Computed values

* the reactant complex of the gas-phase abstraction Cu(acac)2 + NH2 → Cu(CH3C(O)CHC(CH2)O)(acac) + NH3, triplet; acac: acetylacetonate: PW6B95-D3(BJ)//ωB97X-D3(BJ) (remark: not checked against measurements) 298 K enthalpy referenced to the isolated reactants -16.3 kJ/mol
* NiCl2* dissociation to NiCl* and Cl* on the Al/Ni-terminated NiAl(110) surface at a preadsorbed Al coverage of 12.8 nm⁻², supercell area of 0.94 nm²: optB88-vdW//rev-vdW-DF2 (remark: this method puts whole depositions too far uphill; it may split as it lands; the surface itself rearranges) reaction energy relative to isolated adsorbed species, without coadsorbate interactions 0.08 eV
* TiO(CH3CH(CH3)O) on TiN(100) terminated by both N and Ti: rev-vdW-DF2 shortest Ti-N distance (adsorbate Ti, surface N) 1.87 Å, shortest Ti-Ti bond length at the adsorbate/surface interface 2.79 Å, shortest O-Ti distance (adsorbate O, surface Ti) 1.91 Å, r(C–C) within the adsorbate 1.52 Å, maximum Ti-O bond length within the adsorbate 1.95 Å, C–O bond length in the adsorbate 1.42 Å
* rhombohedral LaAlO3, interstitial Mo atom (Mo_i): r2SCAN with HSE06 band edges (remark: a lower state may be missing; the guest may have taken a host atom's site; a further charge may be stable) upper limit of the stable charge-state range 6 e
* freestanding ZrO2 membrane with (111) faces and 6 cation layers, derived from the polar oIII polymorph (Pca2_1), P along c, 1 × (+OH⁻ positive face, +H⁺ negative face), 2 Gd-for-Zr substitution and 1 V_O per 46 Å² surface cell, dopants in the inner middle layers: r2SCAN+rVV10 (remark: not checked against measurements; the doped film is only metastable) average effective coordination number of Gd 7.7, mean Gd bond distance 2.354 Å, mean Bader charge qB of gadolinium 2.13 e, nearest-neighbor Gd–Gd distance 3.67 Å, smallest separation between gadolinium and a vacant oxygen site 3.47 Å, mean bond-vector change far from the dopant atoms 0.14 Å
* regular Si-Si bond site in the near-interface region of SiO2 on (001)-oriented Si0.75Ge0.25 pseudomorphically strained to Si, 1.5 Å into the Si0.75Ge0.25 from interface 1, total charge 0, reaction: Si-Si + H2O → Si-OH + H-Si: RPBE + transition-state theory with a kT/h prefactor (remark: one path at one site in one model; a route with other bond changes is lower; HSE06 and r2SCAN have different tops; not checked against measurements) order of magnitude, log10(k/s⁻¹), of the forward rate with zero-point vibrational energy correction at 125 °C -24.6, order of magnitude, log10(k/s⁻¹), of the forward rate with zero-point vibrational energy correction at 400 °C -9.1, base-10 logarithm of the reverse rate constant (s⁻¹) including zero-point energy at 125 °C -23.8, base-10 logarithm of the reverse rate constant (s⁻¹) including zero-point energy at 400 °C -8.6
* interstitial H near the HfO2/Ge(001) interface, 0.5 Å into the Ge from interface 2, the lower (001) face of Ge against HfO2, bonded to 1 O at charge +1, bonded to 1 O at charge -1: DFT-HSE06 (remark: one site in one model; its depth differs with its charge) spin-only total magnetic moment of the supercell, charge state +1 0.00 μB, minimum bond length at the H atom (H–O bond), charge state +1 0.958 Å, net atomic charge on the H atom from IAO population analysis, charge state +1 0.38 e
* cleavage of AlH3I* into AlH2I* and H* on the Al/Cu-terminated (101) surface of θ-phase CuAl2: rev-vdW-DF2 (remark: this method missed its lab check; no saddle was found on the path) maximum energy along the proposed reaction path, relative to the adsorbed reactant 0.11 eV
* Bi on Ta's site in amorphous Ta4N, mean over sites: RPBE on r2SCAN geometries (remark: not checked against measurements; a learned potential made the glass; other atoms move most in some hops; some hops differ from the host atom's; only 2 sites gave a value; sites were chosen for an easy hop of the host's atom) excess activation energy of vacancy-mediated hopping over Ta's own (hop barrier difference less vacancy binding) -0.56 eV
* InGaZnO4 [P2/m], Zn–Ga complex (Zn_Ga–Ga_Zn), ordered-cation model, N↑ − N↓ equivalent to 1 μB at q = +1 and 0 μB at q = 0, q = 0 not in its lowest-energy configuration but a metastable one: DD-r2SCAN (remark: such values missed their lab check) classical (Franck-Condon) emission energy for radiative electron capture at charge +1 1.94 eV, vertical photoionization energy for electron emission from charge state 0 4.02 eV, vertical emission energy for radiative capture of a hole by the defect in charge state 0 0.06 eV, E_opt (vertical), hole photoionization to the valence band from charge +1 2.14 eV
* boron at the coincidence-site-lattice interface between copper (111) and tantalum-terminated rock-salt TaN(111), solute in place of Cu, 0.6 Å away from the interface plane, areal density one solute per 0.72 nm², 13:9 cell matching, rotation angle 13.9°, TaN in-plane strains of -2.3% and -2.3%: DFT-r2SCAN (remark: not checked against measurements; an idealized interface, with no sites tried inside the TaN; the partner has distorted) segregation energy relative to an interstitial site in bulk Cu (negative = favorable segregation) -1.14 eV
* amorphous gallium-zinc oxide (2:1 Ga:Zn), O atom (bonded to 2 Ga and 2 Zn; 2.68 Å from the defect) at interstitial H (charge -1; as H on metal; nearest metals Ga at 1.7 Å, Zn at 1.8 Å, Ga at 2.2 Å, Zn at 3.0 Å and Ga at 3.1 Å): HSE06 on r2SCAN geometries (remark: such values missed their lab check; a learned potential made the glass; usually not the lowest form at this charge) ¹⁷O NMR quadrupolar coupling parameter C_Q -2.06 MHz
* clean Si(100)-p(2×2) with buckled dimers, one impact of a neutral 50 eV Ar atom, along the normal, straight-in line passing 1.31 Å from Si (z = −0.7 Å) and 0.90 Å from Si (z = −1.4 Å), z from the top, slab at 0 K, depth convention positive below the host's highest atom: r2SCAN molecular dynamics (remark: one trajectory, not a mean) substrate kinetic energy Ek at 349.7 fs 9.61 eV
* amorphous HfO2 with a surface fluorine density of 6.7 nm⁻², Al atom (bonded to 3 Cl, and to F of the surface) of intact adsorbed AlCl3, adsorbed at an areal density of 0.84/nm²: r2SCAN+rVV10 (remark: one small patch, and a learned potential made the glass; the surface is metastable, as it has a lower form) min. Al-Cl bond distance 2.08 Å, longest Al–Cl bond 2.17 Å, adsorbate–substrate bond distance d(Al–F) 1.74 Å, Δz above the uppermost heavy atom of the adsorbate-free surface -0.5 Å
* 4H-SiC [P6_3mc], Mg–C complex (Mg_Si–C_Si), 4H phase, S = 3/2 center at the Si h site and Si k site, net charge +1 e, local symmetry close to Cs: r2SCAN on HSE06 geometries (remark: such values missed their lab check; not corrected for spin contamination; values under 150 MHz may be the supercell's) electron spin dipole-dipole part of the fine-structure parameter D 572 MHz, magnitude of the spin-spin contribution to the fine-structure parameter E 81 MHz
* Si-Si scission by NH2O⁻(aq) (Si model cluster: SiHF2-SiH3), associative pathway, 3 additional explicit waters, etchant concentration 1 mol/L: DLPNO-CCSD(T)/CBS//B3LYP-D4 plus ωB97M-V/SMD solvation (remark: this method missed its lab check; no saddle was found, so a constrained structure stands in for it) Gibbs free energy of the first transition state (Si-O bond formation) relative to the separated reactants at 25 °C 25.9 kJ/mol
* Bi at the Σ3 (112)[1-10] symmetric tilt grain boundary of bcc Mo, most stable site, solute coverage of 1 atom per 0.73 nm²: DFT-r2SCAN d_min(Bi-Mo) at the Bi solute 2.82 Å, net Bader charge of the Bi solute -0.39 e, Voronoi volume of the Bi solute 17.5 Å³
* TiSi2 [Cmcm], vacancy-assisted Rh migration, substituting for Ti, with an Ti vacancy partner, cell setting a < c < b, rich conditions bounded by the elemental phases or by spontaneous vacancy formation, other compounds neglected: RPBE on r2SCAN geometries (remark: the same calculation in r2SCAN missed its lab check; diffusion in real samples may be far faster) Q with thermal equilibrium vacancies (Ti-rich limit) 6.16 eV, Q with thermal equilibrium vacancies (Si-rich limit) 4.78 eV
* Ge, substitutional Cd (Cd_Ge), at the measured lattice, charge -1, spin 1/2, about Cs symmetry, nucleus: Ge with 4 Ge at 2.44 to 2.45 Å, 3.92 Å from the atom with the most spin: r2SCAN on HSE06 geometries (remark: probably depends on the cell's size; sensitive to the k-mesh) atomic spin population (Voronoi partitioning) 0.024 electrons
* amorphous SiO2 presenting 1.4 free OH per nm², ligand transfer O* + CF4 → O-CF3* + F*, which hands F to a top Si atom (originally bonded to 4 O), 1.45 nm² supercell: RPBE//r2SCAN+rVV10 (remark: not checked against measurements; a lower path may exist; one patch of a glass that a learned potential made; the site is in a strained three-membered ring; the surface is metastable, as it has a lower form) reaction barrier with respect to the adsorbed reactant 3.02 eV, energy of the transition state relative to the isolated reactants 3.30 eV, energy barrier for the back reaction 3.56 eV, highest overall barrier between any state and a later state on the energy profile 3.30 eV
* Mg3CdTe4 [P-43m], Nb on Mg's site, an ordered alloy: r2SCAN+rVV10 (remark: the spin is unsure) no. of unpaired e⁻ (charge +3) 0.0, no. of unpaired e⁻ (charge +2) 1, no. of unpaired e⁻ (charge +1) 2, no. of unpaired e⁻ (charge 0) 3, Nb site-projected magnetic moment inside the PAW augmentation sphere, defect charge +2 0.81 μB, Nb site-projected magnetic moment inside the PAW augmentation sphere, defect charge +1 1.48 μB
* aqueous complexation reaction [TiO(OH)4]²⁻ + C2H5NO2 = [TiO(C2H3NO2)(OH)2]²⁻ + 2 H2O, ligand, in any protonation state: acetohydroxamate: ωB97M-V/C-PCM//B3LYP-D4 with no outer waters (remark: not checked against measurements, and ωB97M-V/SMD's mean absolute error on binding constants is 9.3 log units) log_10 K (25 °C) 10.6
* step Zr(CH3)I3* + H* -> ZrI3* + CH4* over Al-terminated D0₂₃ ZrAl3(110): RPBE//rev-vdW-DF2 (remark: this method puts whole depositions too far uphill) reaction energy relative to isolated adsorbed species, without coadsorbate interactions -0.27 eV
* gas-phase dissociative ionization e⁻ + WCl5(SMe) → WCl5 + SMe⁺ (rearranged) + 2 e⁻: PBE0-D3(BJ)//ωB97X-D3(BJ) (remark: not checked against measurements) thermochemical threshold at 0 K 9.46 eV
* HfSSe stacked AbC BaC on a ZrS2 layer, its S side down and Se side up (S-Hf-Se), stacking notation starts at the bottom, capitals mark anions, common in-plane lattice imposed on the layers: rev-vdW-DF2 (remark: not checked against measurements) out-of-plane potential difference (top minus bottom, in vacuum) -24.2 mV, frequency of the shearing vibration between rigid layers 14.3 1/cm, wavenumber of the rigid-layer breathing mode 34.8 1/cm
* amorphous gallium-zinc oxide (5:1 Ga:Zn), O atom (of a hydroxyl; neighbours Ga at 1.85 Å (which has 4 O), Zn at 2.01 Å (5 O); H at 0.966 Å; 0.97 Å from the defect) at interstitial H (charge +1; as a hydroxyl; nearest metals Ga at 2.5 Å, Zn at 2.6 Å, Ga at 2.8 Å, Ga at 3.4 Å and Zn at 3.5 Å), 1 eV line broadening, absolute energy scale set by the measured peak of ZnO: r2SCAN with a full core hole (remark: not checked against measurements; a learned potential made the glass; includes a lasting rearrangement of the glass) peak absorption cross section at the oxygen K edge (1st peak out of 4) 1.20 Mb, absolute height of the 2nd of 4 peaks in the oxygen K-edge absorption spectrum 1.17 Mb, O K-edge absorption cross section at the 3rd of 4 peaks 0.51 Mb, O K-edge NEXAFS peak height (absolute cross section, 4th of 4 peaks) 0.47 Mb
* bare Ta(110) surface, ordered monolayer of the phosphonic acid C8H19O3P (R-PO(OH)2 → RPO3* + H2, R = octyl), surface density 3.72 molecules per nm², 2 in each cell: rev-vdW-DF2 (remark: this kind of calculation missed its lab check; such tilts were far too large) average angle between the molecular tails and the surface normal 50.5 °
* amorphous indium-gallium oxide (2:1 In:Ga), In atom (bonded to 6 O; 2.86 Å from the defect) at interstitial H (charge -1; as a hydroxyl; nearest metals Ga at 2.4 Å, In at 2.5 Å, In at 2.6 Å, In at 2.6 Å and In at 2.9 Å): DFT-r2SCAN (remark: not checked against measurements; a learned potential made the glass; it may ionize in a larger cell; metals trap two of the electrons, and in HSE06 such forms are almost never as stable as charge +1; without the cell's charged background, about 0.2 eV higher per unit of positive charge; with the core hole its sign may differ) initial-state chemical shift of the In 1s binding energy from its mean in the defect-free film 0.09 eV, defect-induced initial-state shift in the In 1s binding energy of the same atom -0.17 eV
* clean Pd(111) surface, C atom (in C5MoO5; bonded to O and Mo) of reacted Mo(CO)6 (split into C5MoO5 (on Pd) and CO (on Pd)), adsorbed at an areal density of 0.95/nm²: r2SCAN ΔSCF on r2SCAN+rVV10 geometries (remark: not checked against measurements; other products may be lower; a charge-transfer final state, so the main line may lie higher) C 1s core-level shift (work function of the adsorbate-free surface added) with respect to C bound to O and Mo in gaseous molybdenum hexacarbonyl -2.55 eV, final-state (screening) part of the C 1s shift (relative to C bonded to O and Mo in gaseous hexacarbonylmolybdenum, after adding the adsorbate-free surface's work function) -2.69 eV
* gaseous WO2(OH)(OtBu), name: (tert-butoxo)(hydroxo)dioxotungsten: binary-encounter-Bethe (BEB) theory on G0W0 levels//ωB97X-D3(BJ) (remark: not checked against measurements) total electron-impact ionization cross section at 12 eV 0.191 Å², total electron-impact ionization cross section at 15 eV 1.88 Å², total electron-impact ionization cross section at 20 eV 6.55 Å², total electron-impact ionization cross section at 30 eV 13.6 Å², total electron-impact ionization cross section at 50 eV 20.1 Å², total electron-impact ionization cross section at 70 eV 21.9 Å²
* HfO2:Y (Pca2₁, 6.25% cation-site substitution, 1.56% of O sites vacant for charge balance), ε = +2% (biaxial), (111) film, Hf30Y2O63 SQS supercell, uniform P reversal, oxygen moving across the cation planes via a Pbcm structure: r2SCAN+rVV10 transition-state cell volume normalised by the number of cation sites 33.67 Å³, calculated energy gap (at the transition state) 3.9 eV
* the reaction Cu(acac)2(g) + 6 Al(CH3)2Cl(g) → CuAl(s) + 2 Al(acac)(CH3)2(g) + 3 Al(CH3)Cl2(g) + 5 CH3(g), acac: acetylacetonate: RPBE//rev-vdW-DF2 (remark: this method missed its lab check, putting depositions too far uphill) ZPE-uncorrected reaction energy (electronic energies only) 3.84 eV, ΔG at 200 °C with each gas at 1 bar 1.88 eV, ΔG at 300 °C with each gas at 1 bar 1.56 eV, ΔG at 400 °C with each gas at 1 bar 1.24 eV